First-principles data

crystal & symmetry & case & method & mean distance to the closest neighbouring atom [Å] & vertical distance between the film's topmost and bottommost nuclei [Å] & shortest nearest-neighbor distance [Å] \\
\hline
Y$_{2}$AgSe(001) slab & Cmcm & d$_{slab}$ = 4.1 Å & r²SCAN & 2.839 & 2.547 & 2.772 \\